First-principles data

With PBEsol, we obtain for KNa2P (space group Pmmn) (remark: doubtful: the gap is so narrow that the bands may be inverted) an effective mass of electrons of 0.09 mₑ.
With r²SCAN, we obtain for CuAg3Al4O8 (space group R-3m) an effective mass of electrons of 0.56 mₑ.
Calculations on ZrSe2 (space group R-3m) with vdW-DF-cx yield an effective mass of electrons of 0.41 mₑ.
With PBEsol, we obtain for Al4TeS5 (space group Imm2) an effective mass of electrons of 0.38 mₑ.
Calculations on BaPtTeO6 (space group P312) with optPBE-vdW yield an effective mass of electrons of 1.40 mₑ.
With r²SCAN, we obtain for RaPtBr3Cl3 (space group Cm) (remark: doubtful) an effective mass of electrons of 0.52 mₑ.
Calculations on AlGaP2Te4Se4 (space group P1) with vdW-DF3-opt1 (remark: doubtful: it relaxed to a cell whose proportions differ from the given one's by over 8%) yield an effective mass of electrons of 0.62 mₑ.
With r2SCAN+D3(BJ), we obtain for ZrSe2Br2 (space group P-1) (remark: doubtful) an effective mass of electrons of 2.13 mₑ.